Calculated properties

Calculations on a complex of a substitutional S impurity at the O site and a substitutional Be impurity at the Ga site in β-gallium oxide (charge -1, at a 4-fold site of Ga and a 3-fold site of O, Cs symmetry) with HSE06 at r2SCAN's lattice yield an average distance between the defect Be atom and 3 neighboring O atoms of 1.642 Å.